Calculated properties

## chlorine-passivated Si(100)-2×1 surface with a single Cl on every dimer atom, surface Si atom (bonded to Cl and 2 Si, and to O of the adsorbate; 1.9 Å below the adsorbate-free surface's top heavy atom) beside reacted butanal (inserted into a surface Si-Si bond), coverage 0.85 per nm²
r2SCAN+rVV10 results
remark: other products may be lower
bond length Si-Cl: 2.05 Å
shortest bond length Si-Si: 2.33 Å
longest bond length Si-Si: 2.36 Å
bond length Si-O (to the adsorbate): 1.64 Å